First-principles data

trigonal CoIrNiSi6 [P3m1] by HSE12s → computed E_gap 0.00 eV
tetragonal MoRu2Ni [P4/mmm], -0.8% uniaxial strain along [100] by PBEsol → computed E_gap 0.00 eV